First-principles data

According to BLYP, L12 AgAu₃ has a near-Fermi-level density of states (DOS, window half-width ≈ 0.2 eV) of 0.299 states/eV per atom and an average band velocity magnitude at E_F of 10.42 10⁵ m/s.
At the LAK level, Ru₂TaTi (P4/mmm, #123) ((100)-plane biaxial strain: +3%, cell clamped out of plane) shows a near-Fermi-level density of states (DOS, window half-width ≈ 0.2 eV) of 0.719 states/eV per atom.
At the DFT (PBE) level, CoHf₂Pt₃Si₄ (P4̄m2, #115) ((001) biaxial strain, ε = +4.5%) shows a near-Fermi-level density of states (DOS, window half-width ≈ 0.2 eV) of 0.525 states/eV per atom, a DOS spin polarization near E_F of -8.67 %, a maximum site-projected spin moment of 0.943 Bohr magnetons, a strain energy of 26.38 meV atom⁻¹ and a mean in-plane stress (negative in compression) of 5.904 GPa.
According to DFT (PBEsol), an ultrathin sheet of GeNb₂O₂ has a near-Fermi-level density of states (DOS, window half-width ≈ 0.2 eV) of 0.730 states/eV per atom.
According to AM05, Co₆TaW (P6̄m2, #187) ((112̄0) biaxial strain, ε = -0.75%) has a near-Fermi-level density of states (DOS, window half-width ≈ 0.2 eV) of 0.961 states/eV per atom.
At the DFT (PBE) level, Co₂PdPt (Pmmm, #47) shows a near-Fermi-level density of states (DOS, window half-width ≈ 0.2 eV) of 1.205 states/eV per atom, an average band velocity magnitude at E_F of 2.930 10⁵ m/s, a DOS spin polarization near E_F of -70.77 % and a maximum site-projected spin moment of 1.911 Bohr magnetons.
According to r²SCAN+rVV10, GePt₂Si (Pmn2₁, #31) has a near-Fermi-level density of states (DOS, window half-width ≈ 0.2 eV) of 0.233 states/eV per atom.
At the DFT (PBE) level, Cd₃Ga₂Pt₃ (Pmm2, #25) (+1.6% [001] uniaxial strain) shows a near-Fermi-level density of states (DOS, window half-width ≈ 0.2 eV) of 0.330 states/eV per atom, a strain energy of 0.697 meV atom⁻¹ and a uniaxial normal stress (compression negative) of 0.832 GPa.
According to AM05, L10 NiPt (P4/mmm, #123) has a near-Fermi-level density of states (DOS, window half-width ≈ 0.2 eV) of 1.696 states/eV per atom, an average band velocity magnitude at E_F of 3.037 10⁵ m/s, a DOS spin polarization near E_F of -38.14 % and an energy per atom referenced to the CuPt-type structure of -44.75 meV atom⁻¹.
According to revTPSS, NiTe₂ (nickel ditelluride) (P6₃/mmc, #194) has a near-Fermi-level density of states (DOS, window half-width ≈ 0.2 eV) of 0.499 states/eV per atom.
At the DFT (PBEsol) level, CoMnY (Imma, #74) ((001) biaxial strain, ε = +1%) shows a near-Fermi-level density of states (DOS, window half-width ≈ 0.2 eV) of 1.019 states/eV per atom, a DOS spin polarization near E_F of -6.46 %, a maximum site-projected spin moment of 2.221 Bohr magnetons, a strain energy of 1.301 meV atom⁻¹ and a mean in-plane stress (negative in compression) of 1.416 GPa.
According to rev-vdW-DF2, MoS₄Sn (P2/m, #10) (lattice parameters set to SnMoSe₄ values) (remark: doubtful) has a near-Fermi-level density of states (DOS, window half-width ≈ 0.2 eV) of 0.372 states/eV per atom.
According to r2SCAN meta-GGA, CrN₅V₄ (I4/m, #87) has a near-Fermi-level density of states (DOS, window half-width ≈ 0.2 eV) of 0.652 states/eV per atom, a DOS spin polarization near E_F of 21.53 % and a maximum site-projected spin moment of 2.611 Bohr magnetons.
At the r2SCAN meta-GGA level, CoAuSn8 (C222) (on the lattice of PdAuSn8) shows a near-Fermi-level density of states (DOS, window half-width ≈ 0.2 eV) of 0.382 states/eV per atom.
At the r2SCAN meta-GGA level, an ultrathin sheet of MoS₄V shows a near-Fermi-level density of states (DOS, window half-width ≈ 0.2 eV) of 0.473 states/eV per atom.
At the DFT (PBE) level, NSn (Fm3̄m, #225) shows a near-Fermi-level density of states (DOS, window half-width ≈ 0.2 eV) of 0.454 states/eV per atom, an average band velocity magnitude at E_F of 8.068 10⁵ m/s, a Voigt–Reuss–Hill shear modulus of 54.77 GPa, a Young's modulus (Voigt–Reuss–Hill average) of 143.4 GPa, an elastic tensor component C11 of 191.7 GPa and an elastic tensor component C12 of 91.67 GPa.